DFT results

Task: estimate the a fit to the RPA's screening (on r²SCAN's bands) result for Ba2MgO3 (space group C2/c).
Answer: inverse range of the screening 1.34 Å⁻¹

Task: estimate the a fit to the RPA's screening (on r²SCAN's bands) result for TlAgZn2S4 (space group I-42m).
Answer: inverse range of the screening 1.23 Å⁻¹

Task: estimate the a fit to the RPA's screening (on r²SCAN's bands) result for Li2BaS2 (space group P-3m1).
Answer: inverse range of the screening 1.20 Å⁻¹

Q: What does a fit to the RPA's screening (on r²SCAN's bands) give for rhombohedral CaHgO2 (space group No. 166)?
A: The inverse range of the screening is 1.33 Å⁻¹.

Task: estimate the a fit to the RPA's screening (on r²SCAN's bands) result for rhombohedral TlBS2 (space group No. 166).
Answer: inverse range of the screening 1.25 Å⁻¹

Q: What does a fit to the RPA's screening (on r²SCAN's bands) give for tetragonal SiO2 (space group No. 122)?
A: The inverse range of the screening is 1.34 Å⁻¹.

Q: What does a fit to the RPA's screening (on r²SCAN's bands) give for tetragonal ordered AgGa0.5Al0.5Te2 (space group No. 82)?
A: The inverse range of the screening is 1.16 Å⁻¹.

Q: What does a fit to the RPA's screening (on r²SCAN's bands) give for monoclinic Cd2Si(P2O7)2 (space group No. 15)?
A: The inverse range of the screening is 1.38 Å⁻¹.

Q: What does a fit to the RPA's screening (on r²SCAN's bands) give for tetragonal LaVO4 (space group I41/amd)?
A: The inverse range of the screening is 1.35 Å⁻¹.

Task: estimate the a fit to the RPA's screening (on r²SCAN's bands) result for Mg2HgTe3 (space group Cc).
Answer: inverse range of the screening 1.10 Å⁻¹

Q: What does a fit to the RPA's screening (on r²SCAN's bands) give for monoclinic Ga8Te12S3 (space group No. 15)?
A: The inverse range of the screening is 1.16 Å⁻¹.

Q: What does a fit to the RPA's screening (on r²SCAN's bands) give for KAlO2 (space group I-42d)?
A: The inverse range of the screening is 1.40 Å⁻¹.

Task: estimate the a fit to the RPA's screening (on r²SCAN's bands) result for tetragonal Mg3Zn12SnSe16 (space group No. 119).
Answer: inverse range of the screening 1.18 Å⁻¹

Task: estimate the a fit to the RPA's screening (on r²SCAN's bands) result for CuGa7As6Te2 (space group P-4m2).
Answer: inverse range of the screening 1.18 Å⁻¹

Q: What does a fit to the RPA's screening (on r²SCAN's bands) give for TlO(OH) (space group Pnma)?
A: The inverse range of the screening is 1.30 Å⁻¹.

Task: estimate the a fit to the RPA's screening (on r²SCAN's bands) result for tetragonal ordered CdTe0.25Se0.75 (space group No. 121).
Answer: inverse range of the screening 1.16 Å⁻¹

Q: What does a fit to the RPA's screening (on r²SCAN's bands) give for monoclinic Pb2TmSbO6 (space group No. 15)?
A: The inverse range of the screening is 1.37 Å⁻¹.

Task: estimate the a fit to the RPA's screening (on r²SCAN's bands) result for rhombohedral Sc3GaO6 (space group No. 148).
Answer: inverse range of the screening 1.45 Å⁻¹

Task: estimate the a fit to the RPA's screening (on r²SCAN's bands) result for Mg2ZnO3 (space group P-3m1).
Answer: inverse range of the screening 1.47 Å⁻¹

Task: estimate the a fit to the RPA's screening (on r²SCAN's bands) result for cubic BeO (space group No. 223).
Answer: inverse range of the screening 1.46 Å⁻¹

Q: What does a fit to the RPA's screening (on r²SCAN's bands) give for rhombohedral Pb3(AsO4)2 (space group No. 166)?
A: The inverse range of the screening is 1.33 Å⁻¹.

Q: What does a fit to the RPA's screening (on r²SCAN's bands) give for rhombohedral PbGeO3 (space group No. 148)?
A: The inverse range of the screening is 1.24 Å⁻¹.

Q: What does a fit to the RPA's screening (on r²SCAN's bands) give for orthorhombic MgZn2S3 (space group No. 36)?
A: The inverse range of the screening is 1.24 Å⁻¹.

Task: estimate the a fit to the RPA's screening (on r²SCAN's bands) result for rhombohedral ordered MgSe0.2S0.8 (space group No. 166).
Answer: inverse range of the screening 1.27 Å⁻¹